DFT results

Q: What does PBE0-D3(BJ)//ωB97X-D3(BJ) give for ion-pair production in the gas phase (e + NbF₄ → NbF₃⁺ + F⁻ + e) (remark: not checked against measurements)?
A: The thermochemical threshold energy at 0 K is 10.72 eV.

Task: estimate the r2SCAN+rVV10 result for Al-doped tetragonal (P42/nmc) Hf₀.₇₅Zr₀.₂₅O₂ with Al on 12.5% of cation sites and compensating vacancies on 3.12% of O sites (relaxed lattice parameters and positions (zero stress), one Hf₂₁Zr₇Al₄O₆₂ SQS, no configurational averaging) (remark: not checked against measurements; the tetragonal cell is distorted, and is tetragonal only on average).
Answer: shortest edge of the pseudocubic cell 5.036 Å, middle edge of the pseudocubic cell 5.043 Å and longest edge of the pseudocubic cell 5.165 Å